* MoSnTe4 in P2/m, no. 10: PBEsol E_f -0.1 eV per atom
* WNb3C2 in Cm, no. 8, +1% uniaxial strain along [001]: r2SCAN unit-cell parameter a 11.12 Å, unit-cell edge length b 3.104 Å, length of lattice vector c 5.448 Å, ρ_calc 9.827 g/cm³, mean distance to the closest neighbouring atom 2.164 Å, shortest center-to-vertex distance in the C coordination polyhedron 2.136 Å